First-principles data

formula & symmetry & case & method & result & experiment \\
\hline
LiGa3As2Se2 & P-4m2 & - & r²SCAN+rVV10 & bulk modulus K 55 GPa & - \\
LaPt2B2C & I4/mmm & - & linear response in r²SCAN & λ 0.85 & - \\
CaP2Rh2 & I4/mmm & (001) surface & r²SCAN & work function Φ 2.52 eV & - \\
GaN3V4 & P63/mmc & spin-orbit: if heavy & linear response in r²SCAN & electron-phonon mass enhancement parameter λ at the r2SCAN level, after any spin-orbit coupling correction 0.54 & - \\
rock salt thorium mononitride & Fm-3m & wavelength: 633, thickness: 10 & r²SCAN, for the best-conducting or the mean polarisation & lowest plasmon resonance energy (max-conductivity or avg. polarization) 2.72 eV; threshold energy for interband transitions to give ε″ = 1 (most conductive or averaged polarisation) 1.28 eV & - \\
RbNiO2 & Pbca & - & r²SCAN+U & formation energy from the elements -1.18 eV/atom & - \\
lead metaniobate & Amm2 & - & Meep, on r²SCAN+rVV10 with the gap of HSE06 & WGP ER (λ = 248 nm) 26.4 dB; TM transmittance of the wire-grid polarizer at 248 nm 30 % & - \\
wurtz-stannite Ag2CdGeS4 & - & - & r²SCANh & magnetic moment per atom 0.00 μB/atom & - \\
CaIn2NbTi2 & P4/mmm & - & GGA-PBEsol & bulk modulus K 80 GPa & - \\
2H-LiSe2Ta & P63/mmc & - & HSE06 & volume 17.8 Å^3/atom & - \\
Ag2PdPtS4 & C2/m & - & HSE06 & computed minimum direct band gap 1.44 eV; crystallographic density Dx 6.48 g/cm^3; E_hull (compound itself excluded from the hull) 46 meV per atom & - \\
C49 zirconium disilicide & - & (111) surface & r²SCAN & work function Φ 4.00 eV & ZrSi2 (Cmcm): work function = 3.95 eV \\
Ag3HgPd4 & Pmmm & - & r²SCAN & bulk modulus K 135 GPa & - \\
huntite-type YAB & - & - & r²SCAN+rVV10 & magnetic moment per atom 0.00 μB/atom & - \\
CdHfN2 & R-3m & - & r²SCAN+rVV10 & formation energy from the elements -1.03 eV/atom & - \\
AlSSe2Y & Pnma & (121) surface & r²SCAN+rVV10 & E_surf 0.73 J/m² & - \\